Within PBEsol + Boltzmann transport with a constant relaxation time, BaGe3Rh (space group I4mm) (geometry optimized at the r²SCAN level) (remark: the same calculation in r2SCAN missed its lab check on Hall coefficients for a constant mean free path; a component's sign depends on the scattering that is assumed) is found to have a low-field Hall coefficient R0 for H ∥ a at T = 295 K of 2.17 ×10⁻¹⁰ m³/C, a RH (ordinary, B → 0, B ∥ c, T = 295 K, negative if electron-like) of 2.66 ×10⁻¹⁰ m³/C and a low-field ordinary Hall constant at 295 K, averaged over field directions (positive if hole-like) of 2.33 ×10⁻¹⁰ m³/C. Within LAK + Boltzmann transport with a constant mean free path, Ca3Pd2 (space group R-3) (geometry optimized at the r²SCAN level) (remark: the same calculation in r2SCAN missed its lab check; a component's sign depends on the scattering that is assumed) is found to have a low-field Hall coefficient R0 for H ∥ a at T = 295 K of 1.06 ×10⁻¹⁰ m³/C, a RH (ordinary, B → 0, B ∥ c, T = 295 K, negative if electron-like) of -3.08 ×10⁻¹⁰ m³/C and a low-field ordinary Hall constant at 295 K, averaged over field directions (positive if hole-like) of -0.318 ×10⁻¹⁰ m³/C. V-phase AlSc2Si2 (geometry optimized at the r²SCAN level) was studied in r²SCAN + Boltzmann transport with a constant mean free path (remark: this method missed its lab check; the bands' parts of the mean Hall coefficient nearly cancel, so unequal scattering could change even its sign), where its low-field Hall coefficient R0 for H ∥ a at T = 295 K equals 3.37 ×10⁻¹⁰ m³/C, its RH (ordinary, B → 0, B ∥ c, T = 295 K, negative if electron-like) equals -6.73 ×10⁻¹⁰ m³/C and its low-field ordinary Hall constant at 295 K, averaged over field directions (positive if hole-like) equals 0.005 ×10⁻¹⁰ m³/C. Within HSE06 + Boltzmann transport with a constant relaxation time, C7Re2Sc5 (space group Cmmm) (r2SCAN-relaxed structure, c < a < b) (remark: the same calculation in r2SCAN missed its lab check on Hall coefficients for a constant mean free path; a component's sign depends on the scattering that is assumed; so anisotropic that a polycrystal's value can lie far from the mean) is found to have a low-field Hall coefficient R0 for H ∥ a at T = 295 K of 7.95 ×10⁻¹⁰ m³/C, an ordinary RH (B ∥ b, B → 0, 295 K) of 1.39 ×10⁻¹⁰ m³/C, a RH (ordinary, B → 0, B ∥ c, T = 295 K, negative if electron-like) of 19.1 ×10⁻¹⁰ m³/C and a low-field ordinary Hall constant at 295 K, averaged over field directions (positive if hole-like) of 9.49 ×10⁻¹⁰ m³/C. Within HSE06 + Boltzmann transport with a constant mean free path, AuInLa (space group P-62m) (geometry optimized at the r²SCAN level) (remark: the same calculation in r2SCAN missed its lab check; so anisotropic that a polycrystal's value can lie far from the mean) is found to have a low-field Hall coefficient R0 for H ∥ a at T = 295 K of 4.08 ×10⁻¹⁰ m³/C, a RH (ordinary, B → 0, B ∥ c, T = 295 K, negative if electron-like) of 14.8 ×10⁻¹⁰ m³/C and a low-field ordinary Hall constant at 295 K, averaged over field directions (positive if hole-like) of 7.63 ×10⁻¹⁰ m³/C. RbTe6 (space group C2/c) (geometry optimized at the r²SCAN level, axis convention b < a < c) was studied in r²SCAN + Boltzmann transport with a constant relaxation time (remark: this method missed its lab check on Hall coefficients for a constant mean free path; without dispersion, so weakly bound layers or chains may lie too far apart; so anisotropic that a polycrystal's value can lie far from the mean; numerically unsure, as it hardly conducts in one direction), where its low-field ordinary Hall constant at 295 K, averaged over field directions (positive if hole-like) equals 51.9 ×10⁻¹⁰ m³/C. Within r²SCAN + Boltzmann transport with a constant relaxation time, Cu3Au-type Ir3Ti (geometry optimized at the r²SCAN level) (remark: this method missed its lab check on Hall coefficients for a constant mean free path) is found to have an ordinary RH at 295 K (low-field limit, negative if electron-like) of 2.00 ×10⁻¹⁰ m³/C. C5Cl2La4 (space group C2/m) (r2SCAN-optimized geometry with lattice parameters b < c < a) was studied in PBEsol + Boltzmann transport with a constant mean free path (remark: the same calculation in r2SCAN missed its lab check), where its low-field ordinary Hall constant at 295 K, averaged over field directions (positive if hole-like) equals -4.52 ×10⁻¹⁰ m³/C. L21 GaHfNi2 was studied in r²SCAN + Boltzmann transport with electron-phonon scattering (remark: this method missed its lab check on Hall coefficients for a constant mean free path), where its ordinary RH at 295 K (low-field limit, negative if electron-like) equals -0.825 ×10⁻¹⁰ m³/C and its Hall mobility limited by electron-phonon scattering at T = 295 K equals 1.2 cm2/V·s. Pt2Sn3 (space group P6_3/mmc) (geometry optimized at the r²SCAN level) was studied in LAK + Boltzmann transport with a constant mean free path (remark: the same calculation in r2SCAN missed its lab check; so anisotropic that a polycrystal's value can lie far from the mean), where its low-field Hall coefficient R0 for H ∥ a at T = 295 K equals 0.871 ×10⁻¹⁰ m³/C, its RH (ordinary, B → 0, B ∥ c, T = 295 K, negative if electron-like) equals 1.09 ×10⁻¹⁰ m³/C and its low-field ordinary Hall constant at 295 K, averaged over field directions (positive if hole-like) equals 0.945 ×10⁻¹⁰ m³/C. Rh3Te4 (space group C2/m) (r2SCAN structure, axes b < c < a) was studied in r²SCAN + Boltzmann transport with a constant mean free path (remark: this method missed its lab check; a component's sign depends on the scattering that is assumed), where its low-field ordinary Hall constant at 295 K, averaged over field directions (positive if hole-like) equals 3.87 ×10⁻¹⁰ m³/C. Within r²SCAN + Boltzmann transport with a constant mean free path, Ge2NiY (space group Cmcm) (r²SCAN meta-GGA geometry, axes labelled b, c, a from longest to shortest) (remark: this method missed its lab check; a component's sign depends on the scattering that is assumed) is found to have a low-field Hall coefficient R0 for H ∥ a at T = 295 K of 5.19 ×10⁻¹⁰ m³/C, an ordinary RH (B ∥ b, B → 0, 295 K) of 2.18 ×10⁻¹⁰ m³/C, a RH (ordinary, B → 0, B ∥ c, T = 295 K, negative if electron-like) of -0.077 ×10⁻¹⁰ m³/C and a low-field ordinary Hall constant at 295 K, averaged over field directions (positive if hole-like) of 2.43 ×10⁻¹⁰ m³/C.